Calculated properties

r²SCAN predicts that an O atom (bonded to 1 Ga and 3 Zn; 3.25 Å from the defect) at interstitial H (charge -1; as H on metal; nearest metals Zn at 1.7 Å, Zn at 1.7 Å, Zn at 3.1 Å, Zn at 3.1 Å and Zn at 3.3 Å) in In-Ga-Zn oxide (amorphous, 1:3:6 metal atomic ratio) (remark: not checked against measurements; a learned potential made the glass; usually not the lowest form at this charge; without the cell's charged background, about 0.2 eV higher per unit of positive charge; with the core hole its sign may differ) has an initial-state O 1s binding-energy shift (relative to its element's mean in the defect-free film) of -0.57 eV and an initial-state O 1s binding-energy shift (relative to the same atom without the defect) of -0.07 eV.

r²SCAN predicts that an O atom (bonded to 2 In and 1 Ga; to 3 In and 1 Ga without the defect; 1.72 Å from the defect) at interstitial H (charge -1; as a hydroxyl; nearest metals Ga at 2.3 Å, In at 2.4 Å, In at 2.5 Å, In at 2.7 Å and In at 2.8 Å) in amorphous In-Ga oxide (In:Ga = 2:1) (remark: not checked against measurements; a learned potential made the glass; it may ionize in a larger cell; metals trap two of the electrons, and in HSE06 such forms are almost never as stable as charge +1; without the cell's charged background, about 0.2 eV higher per unit of positive charge; with the core hole its sign may differ) has an initial-state O 1s binding-energy shift (relative to its element's mean in the defect-free film) of 0.06 eV and an initial-state O 1s binding-energy shift (relative to the same atom without the defect) of -0.18 eV.

r²SCAN predicts that an O atom (bonded to 3 Ga; 3.73 Å from the defect) at interstitial H (charge -1; as a hydroxyl; nearest metals Ga at 2.2 Å, Zn at 2.4 Å, Zn at 2.5 Å, Ga at 2.5 Å and Zn at 2.6 Å) in amorphous In-Ga-Zn oxide (In:Ga:Zn = 1:2:1) (remark: not checked against measurements; a learned potential made the glass; metals trap two of the electrons, and in HSE06 such forms are almost never as stable as charge +1; includes a lasting rearrangement of the glass; without the cell's charged background, about 0.2 eV higher per unit of positive charge; with the core hole its sign may differ) has an initial-state O 1s binding-energy shift (relative to its element's mean in the defect-free film) of 0.05 eV and an initial-state O 1s binding-energy shift (relative to the same atom without the defect) of -0.23 eV.

r²SCAN predicts that an O atom (bonded to 1 In, 1 Ga and 1 Zn; to 1 In, 1 Ga and 2 Zn without the defect; 2.55 Å from the defect) at an O vacancy (charge 0; the missing O was bonded to 2 In, 1 Ga and 1 Zn; nearest metals In at 2.3 Å, In at 2.4 Å, Zn at 2.5 Å, Ga at 3.0 Å and Zn at 3.2 Å) in In-Ga-Zn oxide (amorphous, 2:1:3 metal atomic ratio) (remark: not checked against measurements; a learned potential made the glass; with the core hole its sign may differ) has an initial-state O 1s binding-energy shift (relative to its element's mean in the defect-free film) of -0.22 eV and an initial-state O 1s binding-energy shift (relative to the same atom without the defect) of -0.12 eV.

r²SCAN gives an O vacancy (charge +2) in amorphous InGaZnO4 cooled from the melt at 3 K/ps (remark: not checked against measurements; a learned potential made the glass; without the cell's charged background, about 0.2 eV higher per unit of positive charge; with the core hole its sign may differ; some sites aren't minima in HSE06; some sites include a lasting rearrangement of the glass) an initial-state O 1s binding-energy shift (averaged over the O within 4 Å of the defect, relative to the same atoms without it, mean over 38 sites) of 0.19 eV, an initial-state O 1s binding-energy shift (averaged over the O within 4 Å of the defect, relative to the same atoms without it, lowest of 38 sites) of -0.21 eV and an initial-state O 1s binding-energy shift (averaged over the O within 4 Å of the defect, relative to the same atoms without it, highest of 38 sites) of 0.42 eV.

r²SCAN gives an O atom (bonded to 4 In; 2.72 Å from the defect) at an O vacancy (charge 0; the missing O was bonded to 4 In; nearest metals In at 1.7 Å, In at 2.2 Å, In at 2.3 Å, In at 2.6 Å and In at 3.8 Å) in am-In2O3 (remark: not checked against measurements; a learned potential made the glass; it may ionize in a larger cell; includes a lasting rearrangement of the glass; with the core hole its sign may differ) an initial-state O 1s binding-energy shift (relative to its element's mean in the defect-free film) of -0.08 eV and an initial-state O 1s binding-energy shift (relative to the same atom without the defect) of 0.06 eV.

r²SCAN predicts that an O atom (bonded to 1 Ga and 3 Zn; 3.43 Å from the defect) at an O vacancy (charge 0; the missing O was bonded to 1 Ga and 2 Zn; nearest metals Ga at 1.5 Å, Zn at 1.6 Å, Zn at 1.7 Å, Zn at 3.5 Å and Zn at 3.6 Å) in amorphous gallium-zinc oxide (1:1 Ga:Zn) (remark: not checked against measurements; a learned potential made the glass; with the core hole its sign may differ) has an initial-state O 1s binding-energy shift (relative to its element's mean in the defect-free film) of -0.24 eV and an initial-state O 1s binding-energy shift (relative to the same atom without the defect) of 0.04 eV.

r²SCAN predicts that an O atom (bonded to 1 In and 2 Ga; 3.63 Å from the defect) at interstitial H (charge -1; as H on metal; nearest metals Ga at 1.8 Å, In at 2.1 Å, Ga at 2.5 Å, Zn at 2.6 Å and Ga at 2.6 Å) in In-Ga-Zn oxide (amorphous, 1:3:2 metal atomic ratio) (remark: not checked against measurements; a learned potential made the glass; usually not the lowest form at this charge; without the cell's charged background, about 0.2 eV higher per unit of positive charge; with the core hole its sign may differ) has an initial-state O 1s binding-energy shift (relative to its element's mean in the defect-free film) of -0.58 eV and an initial-state O 1s binding-energy shift (relative to the same atom without the defect) of -0.31 eV.

r²SCAN gives an O atom (bonded to 2 In and 1 Ga; 3.04 Å from the defect) at an O vacancy (charge 0; the missing O was bonded to 3 Ga; nearest metals Ga at 1.4 Å, Ga at 1.8 Å, Ga at 2.2 Å, Ga at 3.4 Å and Ga at 3.4 Å) in amorphous indium-gallium oxide (1:5 In:Ga) (remark: not checked against measurements; a learned potential made the glass; with the core hole its sign may differ) an initial-state O 1s binding-energy shift (relative to its element's mean in the defect-free film) of -0.20 eV and an initial-state O 1s binding-energy shift (relative to the same atom without the defect) of 0.23 eV.

r²SCAN predicts that an O atom (bonded to 1 In and 2 Ga; 2.73 Å from the defect) at an O vacancy holding one H (charge +1; as H on metal; the missing O was bonded to 3 Ga; nearest metals Ga at 1.8 Å, Ga at 2.0 Å, Ga at 2.5 Å, Ga at 3.4 Å and In at 3.6 Å) in amorphous In-Ga-Zn oxide (In:Ga:Zn = 1:4:1) (remark: not checked against measurements; a learned potential made the glass; without the cell's charged background, about 0.2 eV higher per unit of positive charge; with the core hole its sign may differ) has an initial-state O 1s binding-energy shift (relative to its element's mean in the defect-free film) of 0.48 eV and an initial-state O 1s binding-energy shift (relative to the same atom without the defect) of 0.24 eV.

r²SCAN gives an O atom (bonded to 4 In; 3.80 Å from the defect) at an O vacancy holding one H (charge -1; as H on metal; the missing O was bonded to 4 In; nearest metals In at 1.9 Å, In at 2.1 Å, In at 2.4 Å, In at 2.9 Å and Ga at 3.5 Å) in In-Ga-Zn oxide (amorphous, 3:2:1 metal atomic ratio) (remark: not checked against measurements; a learned potential made the glass; it may ionize in a larger cell; metals trap two of the electrons, and in HSE06 such forms are almost never as stable as charge +1; without the cell's charged background, about 0.2 eV higher per unit of positive charge; with the core hole its sign may differ) an initial-state O 1s binding-energy shift (relative to its element's mean in the defect-free film) of -0.12 eV and an initial-state O 1s binding-energy shift (relative to the same atom without the defect) of -0.12 eV.

r²SCAN gives an O atom (neighbours In at 2.10 Å (which has 4 O), In at 2.17 Å (4 O), In at 2.18 Å (6 O), In at 2.25 Å (7 O); 2.7 Å from the defect) at an O vacancy (charge 0; the missing O was bonded to 4 In; nearest metals In at 1.7 Å, In at 2.2 Å, In at 2.4 Å, In at 2.8 Å and In at 3.3 Å) in amorphous indium-gallium oxide (3:1 In:Ga) (remark: not checked against measurements; a learned potential made the glass; it may ionize in a larger cell; with the core hole its sign may differ) an initial-state O 1s binding-energy shift (relative to its element's mean in the defect-free film) of 0.65 eV and an initial-state O 1s binding-energy shift (relative to the same atom without the defect) of 0.29 eV.

r²SCAN gives an O atom (bonded to 3 In and 1 Zn; 2.68 Å from the defect) at an O vacancy (charge 0; the missing O was bonded to 1 In and 3 Zn; nearest metals Zn at 1.9 Å, In at 2.2 Å, Zn at 2.3 Å, Zn at 2.3 Å and In at 3.3 Å) in amorphous In-Zn oxide (In:Zn = 2:1) (remark: not checked against measurements; a learned potential made the glass; includes a lasting rearrangement of the glass; with the core hole its sign may differ) an initial-state O 1s binding-energy shift (relative to its element's mean in the defect-free film) of 0.37 eV and an initial-state O 1s binding-energy shift (relative to the same atom without the defect) of 0.16 eV.

r²SCAN predicts that an O atom (bonded to 1 In and 3 Zn; 3.27 Å from the defect) at interstitial H (charge -1; as a hydroxyl; nearest metals Zn at 2.4 Å, Zn at 2.7 Å, Zn at 2.7 Å, In at 2.8 Å and In at 2.9 Å) in amorphous indium-zinc oxide (1:3 In:Zn) (remark: not checked against measurements; a learned potential made the glass; it may ionize in a larger cell; metals trap two of the electrons, and in HSE06 such forms are almost never as stable as charge +1; includes a lasting rearrangement of the glass; without the cell's charged background, about 0.2 eV higher per unit of positive charge; with the core hole its sign may differ) has an initial-state O 1s binding-energy shift (relative to its element's mean in the defect-free film) of -0.02 eV and an initial-state O 1s binding-energy shift (relative to the same atom without the defect) of -0.53 eV.

r²SCAN gives an O atom (of a hydroxyl; neighbours Zn at 1.94 Å (which has 4 O), In at 2.13 Å (3 O); H at 0.979 Å; 0.98 Å from the defect) at interstitial H (charge -1; as a hydroxyl; nearest metals Zn at 2.6 Å, In at 2.7 Å, Ga at 2.8 Å, Zn at 2.8 Å and In at 2.8 Å) in In-Ga-Zn oxide (amorphous, 5:1:6 metal atomic ratio) (remark: not checked against measurements; a learned potential made the glass; it may ionize in a larger cell; metals trap two of the electrons, and in HSE06 such forms are almost never as stable as charge +1; without the cell's charged background, about 0.2 eV higher per unit of positive charge; with the core hole its sign may differ) an initial-state O 1s binding-energy shift (relative to its element's mean in the defect-free film) of -0.07 eV and an initial-state O 1s binding-energy shift (relative to the same atom without the defect) of -0.34 eV.

r²SCAN gives an O atom (bonded to 2 Ga and 1 Zn; 3.73 Å from the defect) at an O vacancy with one H 2.5 Å away (charge -1; as H on metal; the missing O was bonded to 2 Ga and 2 Zn; the metals nearest to the vacant site are Zn at 1.6 Å, Ga at 2.1 Å, Ga at 2.2 Å, Zn at 2.4 Å and Ga at 3.6 Å) in amorphous gallium-zinc oxide (2:1 Ga:Zn) (remark: not checked against measurements; a learned potential made the glass; metals trap two of the electrons; without the cell's charged background, about 0.2 eV higher per unit of positive charge; with the core hole its sign may differ) an initial-state O 1s binding-energy shift (relative to its element's mean in the defect-free film) of -0.39 eV and an initial-state O 1s binding-energy shift (relative to the same atom without the defect) of -0.20 eV.

r²SCAN predicts that an O atom (neighbours Zn at 1.92 Å (which has 4 O), Zn at 1.92 Å (4 O), Zn at 2.01 Å (4 O), Zn at 2.20 Å (4 O)) in amorphous indium-zinc oxide (1:2 In:Zn) (no defects, quench #3) (remark: not checked against measurements; a learned potential made the glass) has an initial-state O 1s binding-energy shift (relative to its element's mean in the defect-free film) of 0.29 eV.

r²SCAN predicts that an O atom (bonded to 1 In and 2 Ga; 3.28 Å from the defect) at an O vacancy holding one H (charge +1; as H on metal; the missing O was bonded to 3 In and 1 Ga; nearest metals Ga at 1.9 Å, In at 2.1 Å, In at 2.3 Å, In at 2.7 Å and In at 3.6 Å) in amorphous indium-gallium oxide (1:2 In:Ga) (remark: not checked against measurements; a learned potential made the glass; without the cell's charged background, about 0.2 eV higher per unit of positive charge; with the core hole its sign may differ) has an initial-state O 1s binding-energy shift (relative to its element's mean in the defect-free film) of 0.17 eV and an initial-state O 1s binding-energy shift (relative to the same atom without the defect) of 0.19 eV.

r²SCAN predicts that an O atom (bonded to 4 Zn; 3.30 Å from the defect) at interstitial H (charge -1; as H on metal; nearest metals Zn at 1.6 Å, Zn at 1.6 Å, Zn at 2.8 Å, Zn at 2.9 Å and Zn at 3.2 Å) in amorphous Ga-Zn oxide (Ga:Zn = 1:5) (remark: not checked against measurements; a learned potential made the glass; usually not the lowest form at this charge; includes a lasting rearrangement of the glass; without the cell's charged background, about 0.2 eV higher per unit of positive charge; with the core hole its sign may differ) has an initial-state O 1s binding-energy shift (relative to its element's mean in the defect-free film) of -0.30 eV and an initial-state O 1s binding-energy shift (relative to the same atom without the defect) of -0.43 eV.

r²SCAN predicts that an O atom (bonded to 1 In, 1 Ga and 2 Zn; 3.43 Å from the defect) at interstitial H (charge +1; as a hydroxyl; nearest metals Zn at 2.3 Å, Zn at 2.4 Å, Zn at 2.6 Å, In at 2.8 Å and Zn at 3.0 Å) in In-Ga-Zn oxide (amorphous, 5:1:3 metal atomic ratio) (remark: not checked against measurements; a learned potential made the glass; without the cell's charged background, about 0.2 eV higher per unit of positive charge; with the core hole its sign may differ) has an initial-state O 1s binding-energy shift (relative to its element's mean in the defect-free film) of 0.20 eV and an initial-state O 1s binding-energy shift (relative to the same atom without the defect) of 0.01 eV.

r²SCAN predicts that an O atom (bonded to 2 In and 1 Ga; 2.83 Å from the defect) at an O vacancy (charge 0; the missing O was bonded to 1 In and 2 Ga; nearest metals In at 1.5 Å, Ga at 1.6 Å, Ga at 2.4 Å, Zn at 2.7 Å and In at 3.4 Å) in In-Ga-Zn oxide (amorphous, 3:1:1 metal atomic ratio) (remark: not checked against measurements; a learned potential made the glass; with the core hole its sign may differ) has an initial-state O 1s binding-energy shift (relative to its element's mean in the defect-free film) of -0.18 eV and an initial-state O 1s binding-energy shift (relative to the same atom without the defect) of 0.24 eV.

r²SCAN gives an O atom (bonded to 2 Ga and 1 Zn; 3.58 Å from the defect) at interstitial H (charge -1; as H on metal; nearest metals Zn at 1.6 Å, Ga at 1.8 Å, Ga at 2.7 Å, Ga at 2.8 Å and Ga at 2.8 Å) in amorphous gallium-zinc oxide (5:1 Ga:Zn) (remark: not checked against measurements; a learned potential made the glass; usually not the lowest form at this charge; without the cell's charged background, about 0.2 eV higher per unit of positive charge; with the core hole its sign may differ) an initial-state O 1s binding-energy shift (relative to its element's mean in the defect-free film) of 0.11 eV and an initial-state O 1s binding-energy shift (relative to the same atom without the defect) of -0.47 eV.

r²SCAN gives an O atom (bonded to 3 Ga; 3.48 Å from the defect) at interstitial H (charge -1; as a hydroxyl; nearest metals Zn at 2.4 Å, Zn at 2.4 Å, Zn at 2.4 Å, Zn at 2.7 Å and Ga at 2.9 Å) in amorphous gallium-zinc oxide (1:2 Ga:Zn) (remark: not checked against measurements; a learned potential made the glass; it may ionize in a larger cell; metals trap two of the electrons, and in HSE06 such forms are almost never as stable as charge +1; includes a lasting rearrangement of the glass; without the cell's charged background, about 0.2 eV higher per unit of positive charge; with the core hole its sign may differ) an initial-state O 1s binding-energy shift (relative to its element's mean in the defect-free film) of -0.13 eV and an initial-state O 1s binding-energy shift (relative to the same atom without the defect) of 0.06 eV.

r²SCAN gives an O atom (bonded to 4 Zn; 3.53 Å from the defect) at an O vacancy (charge 0; the missing O was bonded to 4 Zn; nearest metals Zn at 1.7 Å, Zn at 1.7 Å, Zn at 1.8 Å, Zn at 2.4 Å and Zn at 3.2 Å) in amorphous indium-zinc oxide (1:5 In:Zn) (remark: not checked against measurements; a learned potential made the glass; with the core hole its sign may differ) an initial-state O 1s binding-energy shift (relative to its element's mean in the defect-free film) of -0.37 eV and an initial-state O 1s binding-energy shift (relative to the same atom without the defect) of 0.07 eV.